wurtzite aluminum arsenide (space group P6₃mc), (112̄0) surface, 4.0 Å thick | DFT-PBEsol | electron affinity: 3.78 eV; vs measured: AlAs (F-43m): electron affinity 3.5 eV (approximate value)
zinc oxide, (101̄0)-oriented slab, slab thickness of about 11 Å | HSE06@PBE | electron affinity: 4.87 eV
ordered Mg₀.₅Zn₀.₅SnO₃ (space group R3) | DFT-PBE | volume: 11.8 Å³ per atom
CrMnB₈ (space group C2/m) | MACE-MPA-0 (machine-learned potential) | bulk modulus: 297 GPa
MnAu₂ (space group I4/mmm), (001) surface, 12.9 Å thick | DFT-PBEsol | work function: 4.87 eV
ordered NiGe₀.₅Si₀.₅, (010)-oriented slab, ~12 Å thick, indexed on the ordered crystal's axes, outermost Ge replaced by Sn | DFT-PBE | density of states within about 0.2 eV of the Fermi level: 0.442 states/eV per atom
TaSiC2 (space group P63mc), neutral Si vacancy, 32-atom cell | DFT (LDA) | density of states within about 0.4 eV of the Fermi level: 0.353 states/eV per atom
ordered In₀.₅Al₀.₅P₀.₂₅As₀.₇₅ (space group Pm), lead on the indium site (PbIn) (next to 3 As and 1 P), 25% Pb doping | DFT (LDA) | theoretical gap between filled and empty levels: 0.000 eV